Task: estimate the rev-vdW-DF2 result for the reaction Rh(EtCp)(cod)* → Rh(EtCp)* + cod* on Rh(211) precovered with 11.2 H per nm² (1.78 nm² cell, cod: 1,5-cyclooctadiene) (remark: the barrier may be too high, as the path starts above the reactants' lowest state; a lower path, on which other bonds change too, may exist; DFT didn't follow the whole path).
Answer: Rh-C distance in the transition state (breaking bond) 2.23 Å, magnitude of the transition state's imaginary frequency (rigid slab) 57 cm-1, net Bader charge on the adsorbate in the transition state -0.03 e and zero-point correction to the forward barrier -0.10 eV